Computed values

Calculations on ordered InSb0.5As0.5 in P4/mmm with SCAN+rVV10 yield a DOS within ~0.4 eV of EF of 0.527 states/eV per atom and a mixing enthalpy with respect to Fm-3m InAs and Fm-3m InSb of 43.80 meV per atom. Calculations on Zr3TaC in Pm-3m with AM05 yield a DOS within ~0.4 eV of EF of 0.944 states/eV per atom. With WC, we obtain for VCr3 in Fm-3m a DOS within ~0.4 eV of EF of 0.606 states/eV per atom. Calculations on FeTe in P63/mmc with r2SCAN yield a DOS within ~0.4 eV of EF of 0.962 states/eV per atom, a spin polarization near EF of -50.34 % and a max. atomic spin moment ms of 2.889 Bohr magnetons. In the lab, FeTe (P4/nmm) shows an ordered moment of 2.3 μB (for Fe, approximate). Calculations on Y2Ru4Ge2AsP in Amm2 with PBEsol+SOC yield a DOS within ~0.4 eV of EF of 0.410 states/eV per atom. Calculations on La3LuLi4O4 in I4mm with r2SCAN+D3(BJ) yield a DOS within ~0.4 eV of EF of 0.446 states/eV per atom. With BEEF-vdW, we obtain for Ti6Nb3NiPd2 in Cmmm (+2.25% shear, axes [100] and [001]) a DOS within ~0.4 eV of EF of 1.095 states/eV per atom, an energy difference ΔE with respect to the unstrained lattice of 1.561 meV per atom and a shear stress of 1.381 GPa. Calculations on AgPd in P4/nmm (2:2 superlattice) with LDA yield a DOS within ~0.4 eV of EF of 0.804 states/eV per atom. Calculations on HfZr2As4 in I-42d with r2SCAN+SOC yield a DOS within ~0.4 eV of EF of 0.194 states/eV per atom and a mixing enthalpy with respect to I-43d Hf3As4 and I-43d Zr3As4 of -0.444 meV per atom. With AM05, we obtain for PtO in P4_2/mmc a DOS within ~0.4 eV of EF of 0.315 states/eV per atom. With HSE06, we obtain for Ti3InO in Pm-3m a DOS within ~0.4 eV of EF of 0.532 states/eV per atom, a spin polarization near EF of 26.00 % and a max. atomic spin moment ms of 0.814 Bohr magnetons. With r2SCAN, we obtain for TaPbSe2 in P-6m2 a DOS within ~0.4 eV of EF of 0.403 states/eV per atom and a maximum phonon frequency at Γ (simulation cell) of 275.0 cm-1.